{"compound": "Si", "system": "Li(i)–Zn(Si) complex, charge 0, spin 1/2, about C1 symmetry, nucleus: Si with 4 Si at 2.36 to 2.37 Å, 7.69 Å from the atom with the most spin", "method": "HSE06", "remark": "probably depends on the cell's size", "Voronoi spin population of the atom [electrons]": 0.024, "spin-up minus spin-down s occupation in the atom's PAW sphere [electrons]": 0.001, "site-projected net spin of p character (PAW sphere) [electrons]": 0.010, "d-projected spin magnetization within the atom's PAW sphere [electrons]": 0.001}
{"compound": "hexagonal La2O3", "space_group": "P-3m1", "system": "Co on La's site, charge -2, spin 1, about C1 symmetry, nucleus: La with 7 O at 2.33 to 2.99 Å, 3.43 Å from the atom with the most spin, mean of 2 alike", "method": "r2SCAN on HSE06 geometries", "Voronoi spin population of the atom [electrons]": -0.004}
{"compound": "monoclinic HfO2", "space_group": "P2_1/c, No. 14", "system": "Zr(Hf)–Ta(Hf) complex, charge 0, spin 1/2, about C1 symmetry, nucleus: Hf with 7 O at 2.04 to 2.25 Å, 3.42 Å from the atom with the most spin", "method": "HSE06", "Voronoi spin population of the atom [electrons]": 0.008, "spin-up minus spin-down s occupation in the atom's PAW sphere [electrons]": 0.001, "d-projected spin magnetization within the atom's PAW sphere [electrons]": 0.007}
{"compound": "zinc-blende InP", "space_group": "F-43m", "system": "C on P's site next to Cd on In's site, charge -1, spin 1/2, about C3v symmetry, nucleus: In with 4 P at 2.55 to 2.57 Å, 6.57 Å from the atom with the most spin, mean of 3 alike", "method": "HSE06", "Voronoi spin population of the atom [electrons]": 0.005, "spin-up minus spin-down s occupation in the atom's PAW sphere [electrons]": 0.001, "site-projected net spin of p character (PAW sphere) [electrons]": 0.005, "d-projected spin magnetization within the atom's PAW sphere [electrons]": 0.001}
{"compound": "GaN", "system": "Mn(Ga)–F(N) complex, charge +1, spin 5/2, about Cs symmetry, nucleus: Ga with 4 N at 1.90 to 1.97 Å, 3.2 Å from the atom with the most spin, mean of 2 alike", "method": "r2SCAN on HSE06 geometries", "Voronoi spin population of the atom [electrons]": 0.012}
{"compound": "cubic Y2O3", "system": "Al(Y) center, charge +2, spin 1, on the Y site with 6 O at a mean 2.28 Å, about C2 symmetry, nucleus: Y with 6 O at 2.24 to 2.37 Å, 4.96 Å from the atom with the most spin, mean of 2 alike", "method": "PBEsol on HSE06 geometries", "Voronoi spin population of the atom [electrons]": 0.002}
{"compound": "HfZrO4", "space_group": "Pc", "system": "La on Hf's site next to Ta on Hf's site, polar orthorhombic phase, Hf and Zr in alternate (001) planes, charge -1, spin 1/2, about C1 symmetry, nucleus: Zr with 7 O at 2.04 to 2.26 Å, 3.45 Å from the atom with the most spin", "method": "r2SCAN on HSE06 geometries", "Voronoi spin population of the atom [electrons]": 0.017}
{"compound": "monoclinic ZrO2", "space_group": "P21/c", "system": "Ir on Zr's site, charge +1, spin 1, about C1 symmetry, nucleus: Zr with 7 O at 2.04 to 2.27 Å, 3.21 Å from the atom with the most spin", "method": "PBEsol on HSE06 geometries", "remark": "the ground state is unsure", "Voronoi spin population of the atom [electrons]": 0.006}
{"compound": "4H-SiC", "space_group": "P6_3mc, No. 186", "system": "C vacancy neighboring substitutional vanadium on the Si site, 4H polytype, charge -2, spin 1/2, on the hexagonal site of C and the quasi-cubic site of Si, about Cs symmetry, nucleus: Si with 3 C at 1.92 to 1.96 Å and 1 V at 2.58 Å, 2.58 Å from the atom with the most spin, mean of 2 alike", "method": "DD-PBE0 on HSE06 geometries", "Voronoi spin population of the atom [electrons]": -0.034}
{"compound": "zinc-blende SiGe", "system": "Au(Si) center, an ordered alloy, charge +1, spin 1, about C1 symmetry, nucleus: Si with 4 Ge at 2.38 to 2.40 Å, 3.99 Å from the atom with the most spin", "method": "r2SCAN on HSE06 geometries", "remark": "the ground state is unsure", "Voronoi spin population of the atom [electrons]": 0.036}
{"compound": "tetragonal HfSiO4", "space_group": "I4_1/amd, No. 141", "system": "H(i)–F(O) complex, charge -1, spin 1/2, about C1 symmetry, nucleus: Si with 4 O at 1.62 to 1.63 Å, 2.98 Å from the atom with the most spin", "method": "DD-PBE0 on HSE06 geometries", "remark": "this charge is never the stable one", "Voronoi spin population of the atom [electrons]": 0.002}
{"compound": "diamond-cubic Ge", "space_group": "Fd-3m", "system": "interstitial Ti, at the measured lattice, charge +2, spin 1, about C3v symmetry, nucleus: Ge with 4 Ge at 2.44 to 2.45 Å, 5.02 Å from the atom with the most spin, mean of 3 alike", "method": "PBEsol on HSE06 geometries", "Voronoi spin population of the atom [electrons]": 0.008}
{"compound": "GaAs", "system": "V(As)–C(As) complex, charge +1, spin 1/2, about Cs symmetry, nucleus: Ga with 3 As at 2.44 to 2.45 Å, with the most spin", "method": "HSE06", "remark": "this charge is never the stable one", "Voronoi spin population of the atom [electrons]": 0.378, "spin-up minus spin-down s occupation in the atom's PAW sphere [electrons]": 0.045, "site-projected net spin of p character (PAW sphere) [electrons]": 0.160, "d-projected spin magnetization within the atom's PAW sphere [electrons]": 0.001}
{"compound": "alpha-Al2O3", "space_group": "R-3c, No. 167", "system": "Zn(Al)–C(Al) complex, charge -1, spin 1/2, about C1 symmetry, nucleus: Al with 6 O at 1.75 to 2.12 Å, 3.09 Å from the atom with the most spin", "method": "HSE06", "Voronoi spin population of the atom [electrons]": 0.007, "spin-up minus spin-down s occupation in the atom's PAW sphere [electrons]": 0.002, "site-projected net spin of p character (PAW sphere) [electrons]": 0.003, "d-projected spin magnetization within the atom's PAW sphere [electrons]": 0.001}
{"compound": "antiferrodistortive SrTiO3", "system": "Rh(Ti) center, charge 0, spin 1/2, about C1 symmetry, nucleus: Rh with 6 O at 1.93 to 2.01 Å, part of the defect and with the most spin", "method": "HSE06", "remark": "some of the distortion may be the host's own", "Voronoi spin population of the atom [electrons]": 0.662, "spin-up minus spin-down s occupation in the atom's PAW sphere [electrons]": 0.002, "site-projected net spin of p character (PAW sphere) [electrons]": 0.001, "d-projected spin magnetization within the atom's PAW sphere [electrons]": 0.657}
{"compound": "rutile SnO2", "space_group": "P42/mnm", "system": "Co on Sn's site, charge 0, spin 1/2, about D2h symmetry, nucleus: Sn with 6 O at 2.06 to 2.07 Å, 5.85 Å from the atom with the most spin, mean of 4 alike", "method": "DD-PBE0 on HSE06 geometries", "Voronoi spin population of the atom [electrons]": 0.000}